DFT results

At the HSE06 on r²SCAN geometries level, an O atom (bonded to 1 Ga and 2 Zn at 1.83 to 1.94 Å) in amorphous In-Ga-Zn-O (In:Ga:Zn = 1:1:4) (defect-free, quenched sample 5) (remark: such values missed their lab check; a learned potential made the glass) shows a nuclear quadrupole coupling constant C_Q of ¹⁷O of 5.40 MHz.

At the LAK on r²SCAN geometries level, an O atom (bonded to 2 In and 1 Ga; 3.02 Å from the defect) at an O vacancy (charge +2; the missing O was bonded to 4 In; nearest metals In at 2.3 Å, In at 2.4 Å, In at 2.6 Å, In at 2.7 Å and Ga at 3.3 Å) in amorphous In-Ga-Zn-O (In:Ga:Zn = 3:2:1) (remark: such values missed their lab check; a learned potential made the glass; the structure isn't a minimum in HSE06) shows a nuclear quadrupole coupling constant C_Q of ¹⁷O of 4.85 MHz.

According to DFT-r2SCAN, an O atom (neighbours Ga at 1.91 Å (which has 5 O), In at 2.00 Å (5 O), In at 2.11 Å (6 O); 2.51 Å from the defect) at interstitial H (charge -1; as H on metal; nearest metals In at 1.8 Å, In at 1.9 Å, In at 2.9 Å, In at 3.0 Å and Ga at 3.7 Å) in amorphous In-Ga oxide (In:Ga = 2:1) (remark: such values missed their lab check; a learned potential made the glass; usually not the lowest form at this charge; the sign means little, as η is near 1) has a nuclear quadrupole coupling constant C_Q of ¹⁷O of -4.55 MHz and a quadrupolar asymmetry of 0.99.

According to HSE06 on r²SCAN geometries, an O atom (bonded to 4 In; 3.70 Å from the defect) at interstitial H (charge -1; as a hydroxyl; nearest metals In at 2.7 Å, Zn at 2.7 Å, Ga at 2.8 Å, Zn at 2.8 Å and Zn at 3.3 Å) in amorphous In-Ga-Zn-O (In:Ga:Zn = 5:1:6) (remark: such values missed their lab check; a learned potential made the glass; it may ionize in a larger cell; metals trap two of the electrons, and in HSE06 such forms are almost never as stable as charge +1) has a nuclear quadrupole coupling constant C_Q of ¹⁷O of -2.74 MHz.

According to LAK on r²SCAN geometries, an O atom (bonded to 3 Zn; to 1 In and 3 Zn without the defect; 2.66 Å from the defect) at an O vacancy holding two H (charge 0; as two H on metals; the missing O was bonded to 3 In and 1 Zn; nearest metals In at 2.0 Å, Zn at 2.3 Å, In at 2.5 Å, In at 2.5 Å and Zn at 2.6 Å) in amorphous In-Ga-Zn-O (In:Ga:Zn = 2:1:3) (remark: such values missed their lab check; a learned potential made the glass) has a nuclear quadrupole coupling constant C_Q of ¹⁷O of 3.77 MHz.

According to DFT-r2SCAN, an O atom (bonded to 2 In and 1 Ga; 3.33 Å from the defect) at an O vacancy (charge 0; the missing O was bonded to 2 In and 2 Ga; nearest metals Ga at 1.7 Å, In at 2.3 Å, Ga at 2.4 Å, In at 2.5 Å and Ga at 3.5 Å) in a-InGaO (In:Ga = 3:1) (remark: such values missed their lab check; a learned potential made the glass; the structure isn't a minimum in HSE06; it may ionize in a larger cell) has a nuclear quadrupole coupling constant C_Q of ¹⁷O of 6.39 MHz and a quadrupolar asymmetry of 0.44.

According to LAK on r²SCAN geometries, an O atom (bonded to 4 In; to 3 In without the defect; 3.33 Å from the defect) at an O vacancy holding two H (charge +2; as one H on metal and a hydroxyl; the missing O was bonded to 2 In and 1 Zn; nearest metals Zn at 1.9 Å, In at 2.3 Å, In at 2.5 Å, Zn at 2.7 Å and In at 3.4 Å) in a-InZnO (In:Zn = 5:1) (remark: such values missed their lab check; a learned potential made the glass) has a nuclear quadrupole coupling constant C_Q of ¹⁷O of -2.06 MHz.

At the LAK on r²SCAN geometries level, an O atom (bonded to 1 In and 2 Ga; 3.95 Å from the defect) at interstitial H (charge +1; as a hydroxyl; nearest metals Ga at 2.3 Å, Ga at 2.5 Å, Ga at 2.6 Å, Ga at 3.0 Å and Ga at 3.2 Å) in a-InGaO (In:Ga = 1:5) (remark: such values missed their lab check; a learned potential made the glass) shows a nuclear quadrupole coupling constant C_Q of ¹⁷O of 4.34 MHz.

According to DFT-r2SCAN, an O atom (bonded to 4 Zn at 1.93 to 2.07 Å) (the lower in coupling of 2 such) in amorphous In-Zn oxide (In:Zn = 1:3) (defect-free, quenched sample 5) (remark: such values missed their lab check; a learned potential made the glass) has a nuclear quadrupole coupling constant C_Q of ¹⁷O of -1.75 MHz and a quadrupolar asymmetry of 0.59.

At the HSE06 on r²SCAN geometries level, an O atom (bonded to 1 In and 3 Ga at 1.86 to 2.34 Å) in a-InGaO (In:Ga = 1:2) (defect-free, quenched sample 6) (remark: such values missed their lab check; a learned potential made the glass; the sign means little, as η is near 1) shows a nuclear quadrupole coupling constant C_Q of ¹⁷O of -3.49 MHz.

According to HSE06 on r²SCAN geometries, an O atom (bonded to 2 Ga and 1 Zn at 1.84 to 2.33 Å) in amorphous In-Ga-Zn-O (In:Ga:Zn = 1:2:1) (defect-free, quenched sample 7) (remark: such values missed their lab check; a learned potential made the glass) has a nuclear quadrupole coupling constant C_Q of ¹⁷O of 5.23 MHz.

According to HSE06 on r²SCAN geometries, an O atom (bonded to 2 Ga and 1 Zn; 2.77 Å from the defect) at an O vacancy (charge 0; the missing O was bonded to 2 Ga and 1 Zn; nearest metals Ga at 1.7 Å, Zn at 1.7 Å, Ga at 2.4 Å, Ga at 3.2 Å and Ga at 3.5 Å) in a-GaZnO (Ga:Zn = 2:1) (remark: such values missed their lab check; a learned potential made the glass; the sign means little, as η is near 1) has a nuclear quadrupole coupling constant C_Q of ¹⁷O of 5.59 MHz.

According to DFT-r2SCAN, an O atom (bonded to 1 In and 2 Ga at 1.82 to 2.11 Å) (the higher in coupling of 2 such) in a-InGaO (In:Ga = 1:1) (defect-free, quenched sample 7) (remark: such values missed their lab check; a learned potential made the glass) has a nuclear quadrupole coupling constant C_Q of ¹⁷O of 5.61 MHz and a quadrupolar asymmetry of 0.30.

According to LAK on r²SCAN geometries, an O atom (bonded to 2 In and 2 Zn; to 2 In and 1 Zn without the defect; 3.65 Å from the defect) at an O vacancy with one H 3.7 Å away (charge -1; as H on metal; the missing O was bonded to 4 In; the metals nearest to the vacant site are Ga at 1.7 Å, In at 1.7 Å, In at 1.8 Å, In at 3.2 Å and Zn at 3.6 Å) in amorphous In-Ga-Zn-O (In:Ga:Zn = 4:1:1) (remark: such values missed their lab check; a learned potential made the glass; it may ionize in a larger cell; metals trap two of the electrons, and in HSE06 such forms are almost never as stable as charge +1) has a nuclear quadrupole coupling constant C_Q of ¹⁷O of 3.98 MHz.

At the LAK on r²SCAN geometries level, an O atom (bonded to 2 Ga and 1 Zn; 3.69 Å from the defect) at an O vacancy (charge +2; the missing O was bonded to 2 Ga and 1 Zn; nearest metals Zn at 1.5 Å, Ga at 2.1 Å, Ga at 2.9 Å, Zn at 3.1 Å and Ga at 3.3 Å) in a-GaZnO (Ga:Zn = 1:1) (remark: such values missed their lab check; a learned potential made the glass; includes a lasting rearrangement of the glass) shows a nuclear quadrupole coupling constant C_Q of ¹⁷O of 4.75 MHz.

At the LAK on r²SCAN geometries level, an O atom (bonded to 1 Ga and 3 Zn; 2.98 Å from the defect) at an O vacancy (charge 0; the missing O was bonded to 4 Zn; nearest metals Zn at 1.6 Å, Zn at 1.7 Å, Zn at 1.9 Å, Zn at 2.4 Å and Zn at 3.1 Å) in a-GaZnO (Ga:Zn = 1:5) (remark: such values missed their lab check; a learned potential made the glass; the sign means little, as η is near 1) shows a nuclear quadrupole coupling constant C_Q of ¹⁷O of 2.77 MHz.

According to HSE06 on r²SCAN geometries, an O atom (bonded to 1 In and 3 Ga; 2.87 Å from the defect) at an O vacancy holding one H (charge -1; as H on metal; the missing O was bonded to 3 Ga and 1 Zn; nearest metals Ga at 1.5 Å, Ga at 1.8 Å, Zn at 2.2 Å, Ga at 2.4 Å and Zn at 3.4 Å) in amorphous In-Ga-Zn-O (In:Ga:Zn = 1:4:1) (remark: such values missed their lab check; a learned potential made the glass; it may ionize in a larger cell; metals trap two of the electrons, and in HSE06 such forms are almost never as stable as charge +1) has a nuclear quadrupole coupling constant C_Q of ¹⁷O of 2.97 MHz.

At the LAK on r²SCAN geometries level, an O atom (bonded to 2 Ga and 2 Zn; to 1 Ga and 2 Zn without the defect; 2.74 Å from the defect) at an O vacancy with one H 2.5 Å away (charge -1; as H on metal; the missing O was bonded to 1 Ga and 2 Zn; the metals nearest to the vacant site are Zn at 1.3 Å, Ga at 1.7 Å, Ga at 2.8 Å, Zn at 2.9 Å and Zn at 3.4 Å) in amorphous In-Ga-Zn-O (In:Ga:Zn = 1:3:6) (remark: such values missed their lab check; a learned potential made the glass; metals trap two of the electrons, and in HSE06 such forms are almost never as stable as charge +1) shows a nuclear quadrupole coupling constant C_Q of ¹⁷O of -2.14 MHz.

At the DFT-r2SCAN level, an O atom (bonded to 1 In and 3 Zn; 3.07 Å from the defect) at an O vacancy holding one H (charge -1; as H on metal; the missing O was bonded to 4 Zn; nearest metals Zn at 1.7 Å, Zn at 1.8 Å, Zn at 1.9 Å, Zn at 2.1 Å and Zn at 3.2 Å) in amorphous In-Zn oxide (In:Zn = 1:5) (remark: such values missed their lab check; a learned potential made the glass; it may ionize in a larger cell; metals trap two of the electrons, and in HSE06 such forms are almost never as stable as charge +1; the sign means little, as η is near 1) shows a nuclear quadrupole coupling constant C_Q of ¹⁷O of -1.42 MHz and a quadrupolar asymmetry of 0.93.

At the DFT-r2SCAN level, an O atom (bonded to 4 In; 2.90 Å from the defect) at an O vacancy (charge +2; the missing O was bonded to 4 In; nearest metals In at 2.3 Å, In at 2.5 Å, In at 2.5 Å, In at 3.1 Å and In at 3.6 Å) in amorphous In-Ga-Zn-O (In:Ga:Zn = 10:1:1) (remark: such values missed their lab check; a learned potential made the glass) shows a nuclear quadrupole coupling constant C_Q of ¹⁷O of -4.30 MHz and a quadrupolar asymmetry of 0.34.

At the LAK on r²SCAN geometries level, an O atom (bonded to 3 In and 1 Zn; 3.48 Å from the defect) at two interstitial H from a split H2 (charge 0; as one H on metal and a hydroxyl; the metals nearest to either H are Zn at 1.8 Å, In at 2.0 Å, Zn at 2.5 Å, In at 2.6 Å and In at 2.6 Å) in a-InZnO (In:Zn = 2:1) (remark: such values missed their lab check; a learned potential made the glass) shows a nuclear quadrupole coupling constant C_Q of ¹⁷O of 3.04 MHz.

According to LAK on r²SCAN geometries, an O atom (bonded to 1 In and 2 Ga; 2.33 Å from the defect) at an O vacancy with one H 2.9 Å away (charge -1; as H on metal; the missing O was bonded to 1 In and 2 Ga; the metals nearest to the vacant site are Ga at 1.4 Å, Ga at 1.6 Å, In at 2.2 Å, Ga at 2.8 Å and Ga at 3.5 Å) in amorphous In-Ga-Zn-O (In:Ga:Zn = 2:3:1) (remark: such values missed their lab check; a learned potential made the glass; metals trap two of the electrons, and in HSE06 such forms are almost never as stable as charge +1) has a nuclear quadrupole coupling constant C_Q of ¹⁷O of 5.52 MHz.

At the DFT-r2SCAN level, an O atom (bonded to 3 In and 1 Zn at 2.02 to 2.26 Å) in amorphous In-Ga-Zn oxide (In:Ga:Zn = 3:1:1) (defect-free, quenched sample 7) (remark: such values missed their lab check; a learned potential made the glass) shows a nuclear quadrupole coupling constant C_Q of ¹⁷O of 2.15 MHz and a quadrupolar asymmetry of 0.37.

According to DFT-r2SCAN, an O atom (bonded to 2 Ga and 1 Zn; 2.93 Å from the defect) at an O vacancy holding one H (charge -1; as H on metal; the missing O was bonded to 2 Ga and 1 Zn; nearest metals Ga at 1.5 Å, Ga at 1.6 Å, Zn at 2.0 Å, Ga at 3.5 Å and Zn at 3.5 Å) in amorphous In-Ga-Zn-O (In:Ga:Zn = 1:3:2) (remark: such values missed their lab check; a learned potential made the glass; metals trap two of the electrons, and in HSE06 such forms are almost never as stable as charge +1) has a nuclear quadrupole coupling constant C_Q of ¹⁷O of 5.13 MHz and a quadrupolar asymmetry of 0.36.

According to DFT-r2SCAN, an O atom (bonded to 3 Ga; 3.40 Å from the defect) at interstitial H (charge -1; as a hydroxyl; nearest metals Ga at 2.4 Å, Ga at 2.5 Å, Ga at 2.7 Å, Ga at 3.3 Å and Ga at 3.3 Å) in amorphous Ga2O3 (remark: such values missed their lab check; a learned potential made the glass; metals trap two of the electrons; includes a lasting rearrangement of the glass) has a nuclear quadrupole coupling constant C_Q of ¹⁷O of 6.09 MHz and a quadrupolar asymmetry of 0.37.

According to HSE06 on r²SCAN geometries, an O atom (bonded to 1 Ga and 2 Zn; to 1 In, 1 Ga and 2 Zn without the defect; 3.21 Å from the defect) at an O vacancy with one H 3.5 Å away (charge -1; as H on metal; the missing O was bonded to 3 In and 1 Zn; the metals nearest to the vacant site are Zn at 1.5 Å, Zn at 1.7 Å, Zn at 1.8 Å, Zn at 2.4 Å and Zn at 3.2 Å) in amorphous InGaZnO4 (remark: such values missed their lab check; a learned potential made the glass; metals trap two of the electrons, and in HSE06 such forms are almost never as stable as charge +1; includes a lasting rearrangement of the glass) has a nuclear quadrupole coupling constant C_Q of ¹⁷O of -4.24 MHz.

According to DFT-r2SCAN, an O atom (bonded to 1 Ga and 2 Zn at 1.83 to 1.94 Å) in a-GaZnO (Ga:Zn = 5:1) (defect-free, quenched sample 5) (remark: such values missed their lab check; a learned potential made the glass) has a nuclear quadrupole coupling constant C_Q of ¹⁷O of 4.59 MHz and a quadrupolar asymmetry of 0.23.

At the DFT-r2SCAN level, an O atom (bonded to 1 In and 2 Zn; 3.32 Å from the defect) at an O vacancy (charge 0; the missing O was bonded to 1 In and 3 Zn; nearest metals In at 1.5 Å, Zn at 1.9 Å, Zn at 2.2 Å, Zn at 2.9 Å and Zn at 3.3 Å) in a-InZnO (In:Zn = 1:1) (remark: such values missed their lab check; a learned potential made the glass) shows a nuclear quadrupole coupling constant C_Q of ¹⁷O of 3.85 MHz and a quadrupolar asymmetry of 0.78.

At the DFT-r2SCAN level, an O atom (bonded to 1 Ga and 2 Zn at 1.83 to 2.00 Å) in a-GaZnO (Ga:Zn = 1:2) (defect-free, quenched sample 6) (remark: such values missed their lab check; a learned potential made the glass) shows a nuclear quadrupole coupling constant C_Q of ¹⁷O of 4.86 MHz and a quadrupolar asymmetry of 0.41.

According to LAK on r²SCAN geometries, an O atom (bonded to 1 In and 2 Ga; to 2 In and 2 Ga without the defect; 3.05 Å from the defect) at an O vacancy (charge 0; the missing O was bonded to 2 In and 2 Zn; nearest metals Zn at 1.8 Å, In at 1.9 Å, Zn at 2.1 Å, In at 2.4 Å and Ga at 3.4 Å) in amorphous In-Ga-Zn-O (In:Ga:Zn = 4:2:3) (remark: such values missed their lab check; a learned potential made the glass; the sign means little, as η is near 1) has a nuclear quadrupole coupling constant C_Q of ¹⁷O of -2.68 MHz.

According to DFT-r2SCAN, an O atom (bonded to 2 In and 2 Zn; 2.82 Å from the defect) at an O vacancy holding one H (charge -1; as H on metal; the missing O was bonded to 2 In and 2 Zn; nearest metals Zn at 1.7 Å, Zn at 2.0 Å, In at 2.3 Å, In at 2.4 Å and Ga at 3.5 Å) in amorphous In-Ga-Zn-O (In:Ga:Zn = 5:1:3) (remark: such values missed their lab check; a learned potential made the glass; it may ionize in a larger cell; metals trap two of the electrons, and in HSE06 such forms are almost never as stable as charge +1) has a nuclear quadrupole coupling constant C_Q of ¹⁷O of 2.82 MHz and a quadrupolar asymmetry of 0.13.

According to DFT-r2SCAN, an O atom (bonded to 3 In at 2.07 to 2.18 Å) in amorphous In2O3 (defect-free, quenched sample 5) (remark: such values missed their lab check; a learned potential made the glass) has a nuclear quadrupole coupling constant C_Q of ¹⁷O of 5.05 MHz and a quadrupolar asymmetry of 0.88.